## amorphous SiO$_2$ surface with 2.1 trimethylsiloxy and 2.1 OH groups per nm², band of the symmetric Si-O stretch of OH bonded to Si (mixed with the bend of OH bonded to Si; one mode per cell), 1.5 nm² cell
PBEsol results
remark: such values missed their lab check in r2SCAN+rVV10; one small patch, and a learned potential made the glass
harmonic vibrational wavenumber ν̃: 934 cm^-1